DFT results

orthorhombic KAgCO3F [No. 46] | r2SCAN linear response, mean field | mean-field Néel temperature by linear response 163 K
alpha-MoCl3 [C2/m] | r2SCAN linear response, mean field | mean-field Néel temperature by linear response 286 K
monoclinic Fe2Mn4Cs3Sb6 [No. 12], transition: Néel | PBE linear response, mean field | mean-field Néel temperature by linear response 742 K
MnTe [P4/nmm], transition: Néel | PBE+U linear response, mean field | mean-field Néel temperature by linear response 735 K
tetragonal MnTh2As2O2 [No. 115] | r2SCAN linear response, mean field | mean-field Néel temperature by linear response 431 K
tetragonal NiRb2F5 [No. 123] | r2SCAN linear response, mean field | mean-field Néel temperature by linear response 371 K
tetragonal VFeF6 [No. 123] | r2SCAN linear response, mean field | mean-field Néel temperature by linear response 491 K
trigonal NiAs2O6 [No. 162] | r2SCAN linear response, mean field | mean-field Néel temperature by linear response 41 K
triclinic TcVCl6 [No. 2], transition: Néel | r2SCAN linear response, mean field | mean-field Néel temperature by linear response 398 K
orthoferrite FeTbO3 | r2SCAN linear response, mean field | mean-field Néel temperature by linear response 837 K
K2Fe4O7 [P-31m] | r2SCAN linear response, mean field | mean-field Néel temperature by linear response 1304 K
orthorhombic MnSrCl5 [No. 47] | r2SCAN linear response, mean field | mean-field Néel temperature by linear response 317 K
monoclinic Fe2OBr4 [No. 12], transition: Néel | r2SCAN linear response, mean field | mean-field Néel temperature by linear response 1122 K
tetragonal NbRuK2O6 [No. 123], transition: Néel | r2SCAN linear response, mean field | mean-field Néel temperature by linear response 761 K
orthorhombic CoCuLaSrO5 [No. 25] | r2SCAN linear response, mean field | mean-field Néel temperature by linear response 898 K
tetragonal FeLaSrO4 [No. 123] | r2SCAN linear response, mean field | mean-field Néel temperature by linear response 1150 K
cubic AuFeBa2O6 [No. 225], transition: Néel | r2SCAN linear response, mean field | mean-field Néel temperature by linear response 433 K
orthorhombic CsTcO2HF2 [No. 62], transition: Néel | r2SCAN linear response | mean-field Néel temperature by linear response 980 K | Curie-Weiss temperature by linear response -1046 K | magnon bandwidth by linear response 195 meV | magnon speed by linear response 80.9 km/s
tetragonal FeNaAs [No. 129] | r2SCAN linear response, mean field | mean-field Néel temperature by linear response 337 K
gamma-LiFeO2 [I41/amd] | r2SCAN linear response, mean field | mean-field Néel temperature by linear response 716 K
chalcopyrite FeAgSe2 [No. 122], transition: Néel | r2SCAN linear response, mean field | mean-field Néel temperature by linear response 1136 K
rhombohedral TiPdF6 [No. 148], transition: Néel | PBE linear response, mean field | mean-field Néel temperature by linear response 62 K
cubic PdCsF3 [No. 221], transition: Néel | r2SCAN linear response, mean field | mean-field Néel temperature by linear response 990 K
monoclinic FeCo2LiS4 [No. 5], transition: Néel | r2SCAN linear response | mean-field Néel temperature by linear response 989 K | Curie-Weiss temperature by linear response -1049 K | magnon bandwidth by linear response 157 meV | magnon speed by linear response 35.3 km/s